Calculated properties

- thermal atomic layer deposition of iridium on the Ir(211) surface from Ir(EtCp)(cod) followed by O3, doses: 10 Pa for 2 s then 100 Pa for 10 s, with 5 s purges, cod: 1,5-cyclooctadiene: a mean-field microkinetic model on optB88-vdW//rev-vdW-DF2 (worse than guessing on published processes) (remark: this model missed its lab check; every site acts as a step edge in the model; the precursor already loosens a ligand as it lands; the model has no sink for the precursor's carbon, so any that stays limits growth; crowding rests on a rough rule; saturation is unsure, as dense layers rebuild the surface; etching; that may be false, as this functional puts deposition too far uphill; the outcome rests on a by-product's vapour pressure, which is very unsure; etching may be this functional's error) net GPC (Ir, 400 °C) -0.91 atoms/nm²